DFT-PBEsol predicts that aluminum at an interstitial site in 3C-SiC (in the lowest form on its migration path) (remark: not checked against measurements) has a triply degenerate eigenvalue of the elastic dipole tensor (q = +3, E_F = E_v, > 0 for dilatation of the crystal) of 16.2 eV. HSE06 on r²SCAN geometries gives an O atom (bonded to 2 Ga and 1 Zn; 2.86 Å from the defect) at an O vacancy (charge 0; the missing O was bonded to 1 In, 1 Ga and 2 Zn; nearest metals Ga at 1.6 Å, Zn at 1.9 Å, Zn at 2.5 Å, In at 2.5 Å and Ga at 3.5 Å) in non-crystalline InGaZnO4 formed by cooling at 3 kelvin per picosecond (remark: such values missed their lab check; a learned potential made the glass) a C_Q(¹⁷O) of 4.39 MHz. optB88-vdW//rev-vdW-DF2 gives CH3NH2 adsorbed on Al/Ir-terminated IrAl(110) (remark: the same calculation in rev-vdW-DF2 missed its lab check on binding energies) an adsorption free energy in the harmonic approximation at 200 °C and 10 Pa of 0.18 eV, an adsorption free energy in the harmonic approximation at 300 °C and 10 Pa of 0.43 eV and an adsorption free energy in the harmonic approximation at 400 °C and 10 Pa of 0.68 eV. LAK + Boltzmann transport with a constant relaxation time predicts that delta-Pd2Al3 (r2SCAN structure) (remark: the same calculation in r2SCAN missed its lab check on Hall coefficients for a constant mean free path) has a 295 K ordinary Hall coeff. (low field, B along a, − for electrons, + for holes) of 3.05 ×10⁻¹⁰ m³/C, a low-field ordinary Hall coefficient R_H at 295 K for B ∥ c of 4.13 ×10⁻¹⁰ m³/C and an ordinary R_H at 295 K (low-field limit, directional average, negative if electron-like) of 3.41 ×10⁻¹⁰ m³/C. detailed balance with unit sticking on RPBE//rev-vdW-DF2 predicts that CH3NC(CH3)NCH2_ads on rhodium (111) (remark: the same calculation in rev-vdW-DF2 missed its lab check on binding energies) has a lg(k_des/s⁻¹) at T = 200 °C of 5.0, a lg(k_des/s⁻¹) at T = 300 °C of 7.4 and a lg(k_des/s⁻¹) at T = 400 °C of 9.1. r²SCAN + T-matrix and Boltzmann transport gives indium incorporated on the germanium sublattice in rutile GeO2 (space group P42/mnm) (charge -1, no free-carrier scattering, 1e20 defects/cm³) (remark: this method missed its lab check on dopants that give free carriers) an average mass-only phonon-defect scattering rate at 1.5 THz of 0.058 ns⁻¹, an average mass-only phonon-defect scattering rate at 2 THz of 0.20 ns⁻¹, an average mass-only phonon-defect scattering rate at 3 THz of 1.6 ns⁻¹, an average mass-only phonon-defect scattering rate at 4 THz of 12 ns⁻¹, an average mass-only phonon-defect scattering rate at 6 THz of 24 ns⁻¹ and an average mass-only phonon-defect scattering rate at 8 THz of 14 ns⁻¹. hybrid DFT (HSE06) predicts that a silicon–vacancy defect pair (Si_Al–V_Al) in theta-Al2O3 (space group C2/m) (in the lowest form on its migration path) (remark: a rival form or path lies close; not checked against measurements) has a relaxation volume in charge state -2 with the Fermi level at the valence band maximum of -2.4 Å³ and a relaxation volume (charge state -2, electron reservoir at the CBM) of -17.0 Å³. LAK on r²SCAN geometries predicts that F-substituted SnO2 (P42/mnm, 1.56% of the O sublattice, dopant concentration 8.6×10²⁰ cm⁻³) (periodic array of neutral dopants, at the undoped r2SCAN lattice, no spin-orbit coupling) (remark: the same calculation in HSE06 missed its lab check) has a BM shift (undoped host, RBA, same electron density n) of 1.238 eV, a m*_opt (undoped host, rigid bands, same electron concentration) of 0.381 m_0 and a bare plasma energy for the same number of electrons in the rigid bands of the undoped host of 1.77 eV.